Computed values

Task: estimate the r²SCAN result for monoclinic ZnPb3S4 [C2/m] (remark: doubtful: it relaxed to a cell whose proportions differ from the given one's by over 8%).
Answer: directional harmonic mean hole mass ⟨1/mh*⟩⁻¹ 0.298 mₑ, Hill-averaged shear modulus GH 17.12 GPa, VRH-averaged elastic modulus E 42.49 GPa, νH 0.241 and vL (polycrystal) 2.764 km s⁻¹

Q: What does PBEsol give for Fr2Rb2CuAg3Te4 [Cm]?
A: The directional harmonic mean hole mass ⟨1/mh*⟩⁻¹ is 0.110 mₑ, the Hill-averaged shear modulus GH is 15.72 GPa, the VRH-averaged elastic modulus E is 39.77 GPa, the largest normal-mode wavenumber at the simulation cell's Brillouin-zone center is 167.6 cm^-1, the mixing enthalpy with respect to P-3m1 FrRbAg2Te2 and P-3m1 FrRbCu2Te2 is 9.093 meV per atom and the νH is 0.265.

Q: What does mBEEF give for monoclinic InGaAlAs3 [Cm]?
A: The directional harmonic mean hole mass ⟨1/mh*⟩⁻¹ is 0.154 mₑ.

Q: What does SCAN+rVV10 give for LaPdSb [F-43m]?
A: The directional harmonic mean hole mass ⟨1/mh*⟩⁻¹ is 0.167 mₑ.

Q: What does PBEsol+D3(BJ) give for rhombohedral NaAgN2O6 [R-3] (remark: doubtful)?
A: The directional harmonic mean hole mass ⟨1/mh*⟩⁻¹ is 4.308 mₑ.

Task: estimate the TASK result for orthorhombic Cd2AlPO2 [Cmc2_1] (remark: doubtful).
Answer: directional harmonic mean hole mass ⟨1/mh*⟩⁻¹ 1.109 mₑ

Task: estimate the LDA result for CuGaSiSe4 [I-4] (remark: doubtful).
Answer: directional harmonic mean hole mass ⟨1/mh*⟩⁻¹ 0.353 mₑ

Task: estimate the r²SCAN result for rhombohedral LuGaAl2Se6 [R3m].
Answer: directional harmonic mean hole mass ⟨1/mh*⟩⁻¹ 0.528 mₑ

Q: What does TASK give for trigonal GaSc4InN6 [P3m1]?
A: The directional harmonic mean hole mass ⟨1/mh*⟩⁻¹ is 0.557 mₑ.

Q: What does PBEsol+D3 give for rhombohedral RbMgP3O6 [R3]?
A: The directional harmonic mean hole mass ⟨1/mh*⟩⁻¹ is 2.067 mₑ.

Q: What does r²SCAN+D4 give for Cs3RbAs4H4 [P1]?
A: The directional harmonic mean hole mass ⟨1/mh*⟩⁻¹ is 0.564 mₑ and the mixing enthalpy with respect to C2/m CsAsH and C2/m RbAsH is 3.680 meV per atom.

Task: estimate the r²SCAN result for tetragonal Sr2SbH [P4/nmm].
Answer: directional harmonic mean hole mass ⟨1/mh*⟩⁻¹ 0.581 mₑ

Task: estimate the TASK result for monoclinic Cs2AuCuSe2 [C2/m] (remark: doubtful).
Answer: directional harmonic mean hole mass ⟨1/mh*⟩⁻¹ 0.540 mₑ

Q: What does MS-PBEl give for trigonal CaSnWO6 [P312] (remark: doubtful)?
A: The directional harmonic mean hole mass ⟨1/mh*⟩⁻¹ is 4.918 mₑ.

Q: What does LDA give for triclinic SiGe3N4O2 [P1]?
A: The directional harmonic mean hole mass ⟨1/mh*⟩⁻¹ is 1.636 mₑ.

Task: estimate the GFN1-xTB (tight binding) result for tetragonal PbSi5C6 [P-4m2] (remark: doubtful).
Answer: directional harmonic mean hole mass ⟨1/mh*⟩⁻¹ 1.037 mₑ